monoclinic Co1 Ga3 Zr3 (C2/m) / r²SCAN / volume per atom 17.9 Å3/atom
tetragonal Mo1 N1 Zr1 (P4/nmm), sulfur at an interstitial site (S_i) / r²SCAN (remark: with one N atom pushed out of its site) / lattice volume expansion due to a single sulfur interstitial 16.6 Å^3
hexagonal Ge3 Nb1 O9 Rb1 (P-6c2) / HSE06 / calculated band gap 5.18 eV
ZnTi3N2 (P63/mmc), neutral Zn vacancy / r²SCAN / total magnetic moment difference (cell with one vacancy minus perfect cell) 0.00 μ_B
TaNi3 (P21/m) / r²SCAN / E_form -0.34 eV per atom
orthorhombic Ag1 Na2 Sb1 (Cmcm) / r²SCAN+rVV10 / electron band mass 0.40 mₑ
trigonal F6 Ge1 Hg3 O2 (10-11) surface (P-3m1), atoms: as cut / r²SCAN+rVV10 / semi-local DFT ionization potential (IP) 7.36 eV / semi-local DFT electron affinity (EA) 5.10 eV
Ca8La8Co7InNb8O48 (P1) / r²SCAN+U / modulus of rigidity (G) 66 GPa / Young's modulus (Y) 173 GPa
Ba2LuSbO6 (Fm-3m) / HSE06 / calculated band gap 5.46 eV
tetragonal As4 Be2 Si1 Sn1 (I-4) / r²SCAN+rVV10 / volume per atom 20.4 Å3/atom
rhombohedral Al3 Hf2 Mn1 (R-3m) / r²SCAN / calculated band gap 0.00 eV
Sr2CeO4 (Pbam), (010) surface / r²SCAN / surface energy γ 0.97 J m⁻²